First-principles data

## rhombohedral LaRbS2 (R-3m, No. 166)
sX-LDA results
electron effective mass: 0.55 electron masses

## AuCu3-type UPb<sub>3</sub>
CHGNet 0.3.0 (machine-learned potential) results
remark: not the ground state
bulk modulus: 61 GPa